Calculated properties

the reaction Pt(CH2CHCH2)* + H* → Pt* + CH3CHCH2* on Si-terminated PtSi(011) (axes b < a < c); rev-vdW-DF2 (remark: the saddle is mainly another motion than the bond's breaking); Pt-C distance in the transition state (breaking bond) 3.50 Å; C-H distance in the transition state (forming bond) 1.10 Å; magnitude of the transition state's imaginary frequency (rigid slab) 54 cm-1; net Bader charge on the adsorbate in the transition state -1.12 e; zero-point correction to the forward barrier 0.05 eV
reaction Pt(MeCp)(CH3)3* → Pt(CH3)3* + (MeCp)* on Pt(111); rev-vdW-DF2; Pt-C distance in the transition state (breaking bond) 3.25 Å; magnitude of the transition state's imaginary frequency (rigid slab) 78 cm-1; net Bader charge on the adsorbate in the transition state 0.46 e; zero-point correction to the forward barrier -0.05 eV